formula  system  theory  remark  result
rock-salt-structured BaO with Ba-site Mg substitution (2 in 16 f.u.)  unstressed Cm phase, single quasi-random configuration, pseudocubic frame with a ≤ b ≤ c  PBEsol on r2SCAN+rVV10 geometries  not checked against measurements  mean Born effective charge of Mg along a 1.88 e; mean Born effective charge of Mg along b 1.88 e; mean Born effective charge of Mg along c 1.90 e; mean Born effective charge of Ba along a 2.70 e; mean Born effective charge of Ba along b 2.70 e; mean Born effective charge of Ba along c 2.69 e
Pt(CH2CHCH2)2 + CH3SH → Pt(CH2CHCH2)(CH3S) + CH3CHCH2 (gas-phase protonolysis)  -  PW6B95-D3(BJ)//ωB97X-D3(BJ)  the same calculation in ωB97M-V missed its lab check on transition metals' reaction enthalpies  reaction enthalpy at 298 K -14.4 kJ/mol
antiparallel bilayer of GaSe-type InS on SnSe2 midway between AbC AccA and AbC BaaB stacking  stacking listed bottom to top, anions in uppercase, layers strained to a common in-plane lattice constant  HSE06-D3(BJ) on r2SCAN+rVV10 geometries  not checked against measurements  electrostatic potential step (vacuum above minus below) -2.7 mV
reaction HBr* → Br* + H* on Si-terminated NbSi2(10-12) precovered with 6.5 Br per nm²  1.53 nm² surface supercell  harmonic transition-state theory on rev-vdW-DF2  this method missed its lab check on clean surfaces' barriers; the surface itself rearranges  log10 of the forward rate constant in s⁻¹ (200 °C) 5.8; log10 of the forward rate constant in s⁻¹ (300 °C) 6.9; log10 of the forward rate constant in s⁻¹ (400 °C) 7.7; log10 of the backward rate constant in s⁻¹ (300 °C, per site at unit coverages) 2.7; log10 of the reaction probability per collision from the gas (300 °C, if the layer doesn't block it) -5.4